Relaxed structures from a DFT study of P on Si's site next to P on Si's site in ZrSiO4 (I41/amd)

They can include metastable forms, forms that only their symmetry keeps from distorting, and reference structures, such as a clean host or a free molecule. Many lattices were held, and may come from another functional. Learned potentials proposed many of the starting structures, and made any amorphous part.

A supercell with the defect (120 O, 2 P, 28 Si and 30 Zr atoms, charge +1, net moment 1 μB), relaxed in HSE06:
180
Lattice="-9.9342 3.3114 -8.982 3.3114 9.9342 8.982 9.9342 -3.3114 -8.982" pbc="T T T"
O -0.007 0.431 -16.803
Si -0.015 1.655 -15.731
O -1.23 1.661 -14.649
O 1.198 1.663 -14.649
Zr -3.315 1.715 -14.21
O 3.307 -0.439 -13.805
O -0.006 3.749 -13.143
Zr -0.003 1.663 -12.724
O -4.528 1.679 -12.302
O -2.098 1.678 -12.306
O 2.084 1.651 -12.303
O 2.087 4.964 -11.645
Zr 6.625 -1.66 -11.222
Si -3.312 1.676 -11.225
Si 3.301 1.653 -11.224
Zr -0.006 4.967 -11.219
O -0.01 0.435 -10.813
O -6.627 2.869 -10.809
O -0.002 2.87 -10.807
O 3.312 0.435 -10.148
O -3.309 2.879 -10.136
O 3.308 2.871 -10.147
O 3.309 7.048 -10.14
Si -0.003 1.652 -9.727
Si 6.627 1.66 -9.735
Zr -3.315 4.977 -9.721
Zr 3.297 4.958 -9.715
O 5.415 -1.669 -9.301
O 7.846 -1.66 -9.301
O -5.415 4.968 -9.312
O -1.222 4.979 -9.313
O 1.212 4.976 -9.311
O 5.413 4.97 -9.322
O -1.225 1.649 -8.656
O 1.218 1.647 -8.655
O 1.215 8.284 -8.652
O 5.417 1.662 -8.649
Si 6.629 -1.662 -8.219
Zr -3.306 1.685 -8.219
Zr 3.306 1.655 -8.23
Si -6.635 4.969 -8.237
Si -0.006 4.972 -8.232
Zr 3.318 8.258 -8.229
O 3.324 -0.443 -7.815
O 3.322 3.75 -7.809
O -3.323 3.764 -7.804
O -3.322 6.191 -7.805
O 3.315 6.176 -7.803
O 6.627 -0.432 -7.152
O -6.646 3.749 -7.162
O -0.004 3.739 -7.183
O 6.655 3.752 -7.179
O -6.645 6.19 -7.164
O -0.002 6.204 -7.164
O 6.654 6.187 -7.176
Zr -0.001 8.27 -6.776
Zr 0.001 1.661 -6.723
Zr 6.614 1.674 -6.746
Si -3.342 4.977 -6.715
Si 3.341 4.96 -6.716
O -2.103 1.649 -6.323
O 2.103 1.644 -6.323
O -4.529 1.662 -6.316
O 4.534 1.66 -6.314
O 8.722 1.657 -6.323
O -4.52 8.277 -6.322
O -2.075 8.283 -6.305
O 2.075 8.279 -6.304
O 4.519 8.27 -6.323
O -4.586 4.973 -5.663
O 4.588 4.965 -5.669
O 8.731 4.959 -5.671
O -2.18 4.973 -5.595
O 2.181 4.963 -5.594
Zr -0.001 4.941 -5.253
Si -3.311 1.655 -5.236
Si 3.313 1.655 -5.238
Si 9.932 1.656 -5.231
Zr -6.65 4.965 -5.245
Zr 6.65 4.974 -5.249
Si -3.306 8.278 -5.242
Si 3.307 8.276 -5.241
O -0.001 0.384 -4.812
O 6.623 0.457 -4.823
O -0.001 2.8 -4.826
O 6.63 2.881 -4.828
O -6.634 7.058 -4.824
O 6.633 7.063 -4.826
O 0.001 7.153 -4.724
O 0.001 9.504 -4.722
O 3.312 0.436 -4.161
O 3.319 2.865 -4.151
O 9.933 2.873 -4.16
O -3.311 9.494 -4.16
O 3.312 9.496 -4.164
O -3.317 2.865 -4.148
O -3.32 7.071 -4.149
O 3.32 7.07 -4.148
Si 0 1.611 -3.745
Si 6.623 1.674 -3.739
Zr -3.358 4.96 -3.749
Zr 3.358 4.96 -3.749
Zr 9.944 4.965 -3.745
Si -6.638 8.273 -3.746
P 0.001 8.317 -3.742
Si 6.637 8.279 -3.748
O -5.418 4.968 -3.323
O 5.418 4.972 -3.325
O 7.85 4.971 -3.325
O -1.189 4.964 -3.201
O 1.188 4.964 -3.201
O 1.211 1.625 -2.654
O 5.407 1.663 -2.662
O 7.839 1.662 -2.663
O -5.418 8.277 -2.665
O -1.172 8.312 -2.733
O 1.175 8.313 -2.733
O 5.418 8.279 -2.667
O 7.845 8.277 -2.66
O -1.211 1.627 -2.649
Zr -3.366 8.281 -2.264
Zr 3.368 8.283 -2.262
Zr 3.313 1.653 -2.245
P -0.001 4.972 -2.231
Si 6.635 4.972 -2.245
O -3.318 3.751 -1.826
O 3.316 3.754 -1.831
O 9.933 3.751 -1.828
O -3.314 6.19 -1.833
O 3.314 6.191 -1.832
O 9.941 6.185 -1.83
O -3.299 10.367 -1.829
O -0.001 3.799 -1.226
O 6.626 3.757 -1.164
O 0 6.167 -1.249
O 6.625 6.187 -1.166
O -0.001 10.373 -1.18
Zr 0 1.597 -0.765
Si 3.305 4.971 -0.754
Si 9.936 4.968 -0.756
Zr 0.003 8.335 -0.725
Zr 6.638 8.279 -0.74
Si -3.307 11.586 -0.75
O -2.083 8.274 -0.373
O 2.091 8.273 -0.368
O 2.082 1.662 -0.336
O 4.528 8.279 -0.343
O -2.073 4.972 0.311
O 2.072 4.971 0.311
O 4.517 4.968 0.331
O 8.721 4.978 0.329
O -4.527 11.581 0.327
O -2.089 11.593 0.327
Zr 6.617 4.967 0.746
Si -3.294 8.282 0.728
Si 3.306 8.278 0.732
Zr 0 4.958 0.791
O -0.008 2.868 1.138
O 0.003 7.068 1.13
O 6.626 7.058 1.169
O 0.003 9.49 1.152
O 3.302 7.053 1.803
O 3.301 9.489 1.812
O 9.937 7.063 1.86
Zr 3.317 4.963 2.241
Si 0.01 8.272 2.236
Si 6.629 8.276 2.247
Zr -3.309 11.592 2.239
O 1.208 4.967 2.659
O 1.224 8.262 3.31
O 5.41 8.272 3.321
O 7.846 8.276 3.328
Zr 3.316 8.265 3.729
O 3.31 6.173 4.151
O 0.004 10.368 4.818
Zr 6.617 8.284 5.241
O 2.095 8.257 5.659
O 4.533 8.252 5.663
Si 3.312 8.253 6.733
O 3.313 9.473 7.816
